DFT results

At the PET-OMat-S (machine-learned potential) level, Ga4P3N in P-43m shows an energy relative to the composition-weighted average of GaN and GaP in their F-43m forms of 139.9 meV atom⁻¹. At the GGA-PBE level, Ga2PN in P-4m2 shows an energy relative to the composition-weighted average of GaN and GaP in their F-43m forms of 229.3 meV atom⁻¹.